Task: estimate the DFT-r2SCAN result for HfZrON₂ in I4mm (T = 300 K).
Answer: frequency below which heat is carried in 100 nm grains (50%) 87 cm-1 and frequency below which heat is carried in 100 nm grains (90%) 446 cm-1

Task: estimate the r²SCAN+rVV10 result for CH₄LiN₃ in P2₁/c (T = 300 K).
Answer: frequency below which heat is carried in 100 nm grains (50%) 81 cm-1 and frequency below which heat is carried in 100 nm grains (90%) 163 cm-1

Task: estimate the r²SCAN+U result for Ca2SnVO6 in P21/c (at 300 K).
Answer: frequency below which heat is carried in 100 nm grains (50%) 97 cm-1 and frequency below which heat is carried in 100 nm grains (90%) 268 cm-1

Q: What does r²SCAN+rVV10 give for CeSe2Br2 in C2/m (at 300 K)?
A: The frequency below which heat is carried in 100 nm grains (50%) is 26 cm-1 and the frequency below which heat is carried in 100 nm grains (90%) is 124 cm-1.

Q: What does r²SCAN+rVV10 give for MgAl2Te4 in I-4 (at 600 K)?
A: The frequency below which heat is carried in 100 nm grains (50%) is 40 cm-1 and the frequency below which heat is carried in 100 nm grains (90%) is 83 cm-1.

Q: What does DFT-r2SCAN give for LaYO₂Te in I4mm (T = 600 K)?
A: The frequency below which heat is carried in 100 nm grains (50%) is 87 cm-1 and the frequency below which heat is carried in 100 nm grains (90%) is 399 cm-1.

Task: estimate the DFT-r2SCAN result for Cu₆TaNbSe₈ in F-43m (T = 300 K).
Answer: frequency below which heat is carried in 100 nm grains (50%) 41 cm-1 and frequency below which heat is carried in 100 nm grains (90%) 74 cm-1

Q: What does DFT-r2SCAN give for Nd₂O₂Te in I4/mmm (T = 300 K)?
A: The frequency below which heat is carried in 100 nm grains (50%) is 84 cm-1 and the frequency below which heat is carried in 100 nm grains (90%) is 394 cm-1.

Q: What does DFT-r2SCAN give for Mg₃Ti₂O₇ in Cmc2₁ (T = 300 K)?
A: The frequency below which heat is carried in 100 nm grains (50%) is 93 cm-1 and the frequency below which heat is carried in 100 nm grains (90%) is 329 cm-1.

Q: What does r²SCAN+rVV10 give for RbLuS2 in R-3m (at 300 K)?
A: The frequency below which heat is carried in 100 nm grains (50%) is 67 cm-1 and the frequency below which heat is carried in 100 nm grains (90%) is 121 cm-1.

Task: estimate the DFT-r2SCAN result for AgSc₅S₈ in F-43m (T = 300 K).
Answer: frequency below which heat is carried in 100 nm grains (50%) 54 cm-1 and frequency below which heat is carried in 100 nm grains (90%) 185 cm-1

Q: What does r²SCAN+rVV10 give for InGaSeS₂ in Cmc2₁ (T = 600 K)?
A: The frequency below which heat is carried in 100 nm grains (50%) is 45 cm-1 and the frequency below which heat is carried in 100 nm grains (90%) is 106 cm-1.

Q: What does DFT-r2SCAN give for CuAs₂O₆ in C2/m (T = 600 K)?
A: The frequency below which heat is carried in 100 nm grains (50%) is 109 cm-1 and the frequency below which heat is carried in 100 nm grains (90%) is 386 cm-1.

Q: What does DFT-r2SCAN give for Zn₂GeS₄ in I-42m (T = 300 K)?
A: The frequency below which heat is carried in 100 nm grains (50%) is 60 cm-1 and the frequency below which heat is carried in 100 nm grains (90%) is 93 cm-1.

Q: What does DFT-r2SCAN give for BaMg₅As₄ in P-3m1 (T = 300 K)?
A: The frequency below which heat is carried in 100 nm grains (50%) is 75 cm-1 and the frequency below which heat is carried in 100 nm grains (90%) is 186 cm-1.

Q: What does r²SCAN+U+rVV10 give for FeBr₃ in R-3 (T = 600 K)?
A: The frequency below which heat is carried in 100 nm grains (50%) is 40 cm-1 and the frequency below which heat is carried in 100 nm grains (90%) is 92 cm-1.

Task: estimate the r²SCAN+U result for double perovskite Ca₂FeTaO₆ (T = 300 K).
Answer: frequency below which heat is carried in 100 nm grains (50%) 87 cm-1 and frequency below which heat is carried in 100 nm grains (90%) 288 cm-1

Task: estimate the DFT-r2SCAN result for AlCr₄S₈ in F-43m (T = 300 K).
Answer: frequency below which heat is carried in 100 nm grains (50%) 74 cm-1 and frequency below which heat is carried in 100 nm grains (90%) 187 cm-1

Task: estimate the r²SCAN+U result for Sr₃Fe₂O₅ in Immm (T = 600 K).
Answer: frequency below which heat is carried in 100 nm grains (50%) 94 cm-1 and frequency below which heat is carried in 100 nm grains (90%) 315 cm-1

Q: What does r²SCAN+U give for CaMn(CO₃)₂ in R-3 (T = 600 K)?
A: The frequency below which heat is carried in 100 nm grains (50%) is 85 cm-1 and the frequency below which heat is carried in 100 nm grains (90%) is 233 cm-1.

Task: estimate the r²SCAN+rVV10 result for Mg₄Te₃Se in P-4m2 (T = 300 K).
Answer: frequency below which heat is carried in 100 nm grains (50%) 53 cm-1 and frequency below which heat is carried in 100 nm grains (90%) 91 cm-1

Task: estimate the DFT-r2SCAN result for ZnSnAsP in R3m (at 300 K).
Answer: frequency below which heat is carried in 100 nm grains (50%) 65 cm-1 and frequency below which heat is carried in 100 nm grains (90%) 105 cm-1

Q: What does DFT-r2SCAN give for InAlO3 in Pnma (at 600 K)?
A: The frequency below which heat is carried in 100 nm grains (50%) is 87 cm-1 and the frequency below which heat is carried in 100 nm grains (90%) is 448 cm-1.

Task: estimate the r²SCAN+rVV10 result for Ba2BeP2 in Ibam (at 300 K).
Answer: frequency below which heat is carried in 100 nm grains (50%) 52 cm-1 and frequency below which heat is carried in 100 nm grains (90%) 182 cm-1